Computed values

Task: estimate the vdW-DF2 result for Mn2IrCo2CuAl2 (Fmm2) (remark: doubtful: it includes the strain energy of another functional's geometry).
Answer: energy relative to the P-4m2 order with 100% unlike pairs -12.95 meV/atom

Q: What does WC give for ZrTiPd2Si2 (zirconium titanium palladium silicide) (#82) (remark: doubtful: it includes the strain energy of another functional's geometry)?
A: The energy relative to the P-4m2 order with 100% unlike pairs is 471.8 meV/atom.

Task: estimate the BLYP result for Ti2Ru2CoCuAl2 (#82) (remark: doubtful: it includes the strain energy of another functional's geometry).
Answer: energy relative to the P-4m2 order with 100% unlike pairs -12.90 meV/atom

Q: What does vdW-DF2 give for MnFeIr2Co2In2 (#115) (P-4m2 configuration, 67% heteroatomic pairs) (remark: doubtful: it includes the strain energy of another functional's geometry)?
A: The energy relative to the P-4m2 order with 100% unlike pairs is 53.14 meV/atom.